{"formula": "amorphous oxide of In and Zn in the atomic ratio 1:3", "case": "O atom (neighbours Zn at 1.91 Å (which has 3 O), Zn at 1.97 Å (4 O), Zn at 2.02 Å (4 O), Zn at 2.03 Å (4 O); 2.91 Å from the defect) at an O vacancy holding one H (charge +1; as H on metal; the missing O was bonded to 1 In and 3 Zn; nearest metals Zn at 1.8 Å, Zn at 2.0 Å, In at 2.4 Å, Zn at 2.5 Å and Zn at 3.0 Å)", "xc": "LAK ΔSCF on r2SCAN geometries", "remark": "not checked against measurements; a learned potential made the glass; without the cell's charged background, about 0.2 eV higher per unit of positive charge", "core-level O 1s binding-energy shift (relative to its element's mean in the defect-free film) [eV]": 0.28}
{"formula": "zinc-blende GaAs", "case": "N_As–Va_As, net spin 1 μB at charge 0 and 0 μB at charge -1, in a metastable form at charge 0", "xc": "HISS", "remark": "one charge is never the lowest (negative U); one vibration describes it poorly; from an extrapolated curve; such barriers missed their lab check, and real ones can be far lower", "classical capture barrier from the configuration-coordinate curves (hole capture at charge -1) [eV]": 0.12}